First-principles data

DFT-r2SCAN predicts that Li5PaS5 in C2/m has a distance to the next valence band of 0.01 eV.
r2SCAN+rVV10 predicts that Ho(C2O4)F·4H2O in C2/c, No. 15 has a distance to the next valence band of 0.00 eV.
r2SCAN+rVV10 gives CH7F5N4Zr in Pnma, No. 62 a distance to the next valence band of 0.00 eV.
DFT-r2SCAN gives LiLaTiO4 in P4/nmm a distance to the next valence band of 0.00 eV.
r2SCAN+rVV10 gives C22H28Cl6O2Sn2 in P-1 a distance to the next valence band of 0.62 eV.
r2SCAN+rVV10 predicts that SrGeSe2 in Pmc21, No. 26 has a distance to the next valence band of 0.00 eV.
DFT-r2SCAN predicts that LaTiF7 in P21/c has a distance to the next valence band of 0.00 eV.
DFT-r2SCAN predicts that Sr2InSbO6 in C2/m has a distance to the next valence band of 0.13 eV.
r2SCAN+rVV10 gives KSbBr4 in C2/c, No. 15 a distance to the next valence band of 0.12 eV.
DFT-r2SCAN predicts that SrCaO2H2Br2 in P3m1, No. 156 has a distance to the next valence band of 0.00 eV.
r2SCAN+rVV10 predicts that LuKGeS4 in P21, No. 4 has a distance to the next valence band of 0.00 eV.
r2SCAN+rVV10 predicts that BN2S2OF7 in P21/m, No. 11 has a distance to the next valence band of 0.00 eV.
r2SCAN+rVV10 gives Sr3Te2Se in P-3m1, No. 164 a distance to the next valence band of 0.00 eV.
r2SCAN+rVV10 predicts that PmTlGeBr6 in P312, No. 149 has a distance to the next valence band of 1.04 eV.
DFT-r2SCAN gives silver tellurate in C2/c, No. 15 a distance to the next valence band of 0.00 eV.
DFT-r2SCAN predicts that potassium difluorophosphate in Pnma, No. 62 has a distance to the next valence band of 0.00 eV.